Computed values

| Crystal | Symmetry | System | Functional | Remark | Result |
|---|---|---|---|---|---|
| orthorhombic Ru<sub>6</sub>Ag<sub>6</sub>CuNi<sub>3</sub> | Fmm2 | +4.5% shear strain between [001] and [100] | HSEsol | - | density of electronic states g(E) within roughly 0.4 eV on either side of the Fermi level 0.597 states/eV per atom |
| δ-molybdenum mononitride | P6<sub>3</sub>mc | at 10 GPa | r²SCAN | - | density of electronic states g(E) within roughly 0.4 eV on either side of the Fermi level 0.361 states/eV per atom |
| tetragonal Ti<sub>8</sub>NiHg<sub>3</sub> | P4/mmm | on the lattice of Ti8NiZn3 | r²SCAN | - | density of electronic states g(E) within roughly 0.4 eV on either side of the Fermi level 0.849 states/eV per atom |
| rhombohedral Ca<sub>3</sub>FeRuO<sub>8</sub> | R3m | on the lattice of Ba3FeRuO8 | r²SCAN | - | density of electronic states g(E) within roughly 0.4 eV on either side of the Fermi level 0.210 states/eV per atom; maximum spin magnetic moment on a single atom 3.332 Bohr magnetons |
| tetragonal IrAlO<sub>4</sub> | I4<sub>1</sub>md | at 10 GPa | LDA | - | density of electronic states g(E) within roughly 0.4 eV on either side of the Fermi level 0.298 states/eV per atom |
| Sc3CdIr4Rh4Al4 | P-43m | - | SOGGA | doubtful | density of electronic states g(E) within roughly 0.4 eV on either side of the Fermi level 0.200 states/eV per atom |
| tetragonal Sc<sub>2</sub>CrNi<sub>9</sub> | P4/mmm | +1% uniaxial strain along [001] | r²SCAN | - | density of electronic states g(E) within roughly 0.4 eV on either side of the Fermi level 0.821 states/eV per atom; spin polarization around the Fermi energy 49.76 %; maximum spin magnetic moment on a single atom 2.185 Bohr magnetons |
| orthorhombic TiPdGe | Pnma | - | LDA | - | density of electronic states g(E) within roughly 0.4 eV on either side of the Fermi level 0.452 states/eV per atom |
| orthorhombic La<sub>3</sub>Pd<sub>4</sub>Zn<sub>4</sub> | Immm | - | HSE06 | - | density of electronic states g(E) within roughly 0.4 eV on either side of the Fermi level 0.442 states/eV per atom |
| Ti10Zn8GaGe | I4/mmm | - | PBEsol | - | density of electronic states g(E) within roughly 0.4 eV on either side of the Fermi level 0.945 states/eV per atom |
| monoclinic Mo<sub>16</sub>AgAu | C2/m | +1.6% uniaxial strain along [100], other dimensions held | PBEsol | - | density of electronic states g(E) within roughly 0.4 eV on either side of the Fermi level 0.868 states/eV per atom; energy difference ΔE with respect to the unstrained lattice 3.734 meV per atom; σ<sub>uniaxial</sub> (tensile > 0) 4.762 GPa |
| hexagonal Mg<sub>12</sub>Zn<sub>2</sub>In<sub>3</sub>Ga | P-6 | +3% biaxial strain in the (10-10) plane | HSE06 | - | density of electronic states g(E) within roughly 0.4 eV on either side of the Fermi level 0.352 states/eV per atom; energy difference ΔE with respect to the unstrained lattice 9.346 meV per atom; average in-plane stress (tensile positive) 2.099 GPa |